First-principles data

Formula	Case	Method	Remark	ΔE_seg (reference: same defect in bulk TiSi2, negative = segregation favored) [eV]
diffusion of the pair of substitutional S and a vacancy on Si sites along the (101) twin boundary in C54 TiSi2	conventional cell with a the shortest and c the longest edge	DFT-PBEsol	not checked against measurements	-1.22
diffusion of the interstitial C along the coincidence interface of C54 TiSi2(001) with two sheets of graphene	matched at 1:4 surface cells, rotated by 0.1°, graphene strained by -2.8% and -3.4%, with a the shortest axis and c the longest	RPBE+D4	the same calculation in r2SCAN missed its lab check; an idealized interface; some host atoms leave their sites in the lowest form; its electronic state is unsure; its dispersion energy is unsure	-1.46